Simulation summary

Task: estimate the result of a mean-field microkinetic model on rev-vdW-DF2 (worse than guessing on published processes) for W deposition on an W(110) substrate by thermal ALD with sequential exposures to W(C6H6)2 and then (CH3)3CNH2 (doses: 10 Pa for 2 s then 100 Pa for 10 s, with 5 s purges) (remark: this model missed its lab check; the model has no sink for the precursor's carbon, so any that stays limits growth; no growth of W, with solid WC favoured; that may be false, as this functional puts deposition too far uphill; the lack of growth may be false, as a ligand can't leave in the model).
Answer: net W growth per cycle (100 °C) 0.00 atoms/nm²